Computed values

SevenNet-0 (machine-learned potential) run on SrCaSn₂O₆ (Pmn2₁, no. 31) finished: bulk modulus B = 144 GPa